Simulation summary

| Formula | System | Functional | Remark | Spin-up minus spin-down s-electron count in the atomic PAW sphere [electrons] | p contribution to the atom's net spin in its projector augmented-wave (PAW) sphere [electrons] | on-site d spin population (PAW sphere) [electrons] |
|---|---|---|---|---|---|---|
| non-crystalline InGaZnO₄ | Ga atom (neighbours O at 1.84, 1.84 and 1.88 Å; nearest metal Zn at 2.93 Å; 1.91 Å from the defect) with the most spin in its sphere at an O vacancy (charge +1; the missing O was bonded to 1 In, 1 Ga and 2 Zn; nearest metals Ga at 1.9 Å, Zn at 2.3 Å, In at 2.4 Å, Zn at 2.4 Å and In at 3.6 Å) | HSE06 on r²SCAN geometries | a learned potential made the glass; it may ionize in a larger cell; this form is never the stable one in HSE06 | 0.127 | 0.113 | 0.006 |